First-principles data

According to DFT-r2SCAN, LaPt2InSi [P4/nmm] has an interband ε_2 averaged over 800–2500 nm of 30.
At the DFT-r2SCAN level, NiCo3 [P-6m2, No. 187] shows an interband ε_2 averaged over 800–2500 nm of 32.
According to DFT-r2SCAN, CeCuSi [P63/mmc] has an interband ε_2 averaged over 800–2500 nm of 25.
According to DFT-r2SCAN, PtErGe2 [Immm, No. 71] has an interband ε_2 averaged over 800–2500 nm of 21.